Simulation summary

formula  space group  theory  remark  result
hexagonal Ti4Ga3  P6/mmm  r²SCAN  -  field gradient Vzz (Ga) -6.74 ×10²¹ V/m²; field gradient's asymmetry (Ga) 0.69; quadrupole coupling size (Ga) 27.9 MHz; highest NQR line (Ga) 15.0 MHz
cubic Sr2Ca6Ru  Fm-3m  r²SCAN  -  bulk modulus 16 GPa
orthorhombic Sc5Ge2Bi2  Cmce  r²SCAN  -  nearest neighbours (Sc–Ge) 2.74 Å; nearest neighbours (Sc–Bi) 2.98 Å
tetragonal Pd2Hg5  P4/mbm  r²SCAN  -  unscreened plasma energy of free electrons 5.32 eV; plasmonic quality −ε1/ε2 at 633 nm 0.60; sunlight absorbed by an opaque piece 32 %; daylight through a 10 nm film 32 %; width of hyperbolic range 0.00 eV; mean interband ε2 from 800 to 2500 nm 47
trigonal NaCaScCl6  P-31c  HSE06  -  theoretical least direct gap 5.59 eV; theoretical band gap with spin-orbit coupling 5.47 eV
monoclinic sodium ferric sulfate (NaFe(SO4)2)  C2/m  r²SCAN+U shifted to the HSE06 gap  -  onset of direct absorption at 1 per μm 3.64 eV; theoretical onset above band gap 0.14 eV; onset of direct absorption at 10 per μm 3.87 eV; direct absorption at 589 nm 0.00 per μm; efficiency of an ideal solar cell 0.5 μm thick by direct absorption 0.8 %
NbGe2  P6422  r²SCAN  -  permittivity at 633 nm (ε1) 19; permittivity at 633 nm (ε2) 36
trigonal PbUCl6  P-31c  r²SCAN+U  -  shear modulus 7.7 GPa; Young's modulus 20.0 GPa; Poisson ratio 0.29; density 4.32 g/cm³; hydrostatic bulk modulus 15.4 GPa; universal anisotropy index 1.8
triclinic chlorobenzoic acid (C7H5O2Cl)  P-1  r²SCAN+rVV10  -  shear modulus 6.2 GPa; Young's modulus 16.2 GPa; Poisson ratio 0.31; density 1.67 g/cm³; hydrostatic bulk modulus 12.4 GPa; universal anisotropy index 5.2
monoclinic Y3Cu3Si  C2/m  r²SCAN  -  resistivity times mean free path along worst axis 38.8 ×10⁻¹⁶ Ω m²
triclinic C14H13IN2O3  P-1  r²SCAN+rVV10  -  formation energy -0.1 eV/atom
Ta2Co  I4/mcm  r²SCAN  -  elastic constant (C11) 363 GPa; elastic constant (C12) 201 GPa; elastic constant (C13) 150 GPa; elastic constant (C33) 404 GPa; elastic constant (C44) 81.8 GPa; elastic constant (C66) 54.0 GPa
monoclinic YAg2ScS4  P2/m  r²SCAN  elastically unstable  density 4.84 g/cm³
tetragonal VRh8  I4/mmm  r²SCAN  -  electrons per atom (filled shells, V 3d) 3.7; band centre from the Fermi level (filled shells, V 3d) -2.28 eV; electrons per atom (filled shells, Rh 4d) 8.2; band centre from the Fermi level (filled shells, Rh 4d) -3.01 eV
NaAg2YBr6  R3  r²SCAN+rVV10 shifted to the HSE06 gap  -  refractive index at long wavelengths 1.94; electronic permittivity 3.76; refractive index at 589 nm 1.99; birefringence at long wavelengths 0.003; birefringence at 589 nm 0.004; Abbe number 24
monoclinic Sr2ZnBiP  P21/m  r²SCAN  -  r2SCAN gap without the coupling 0.60 eV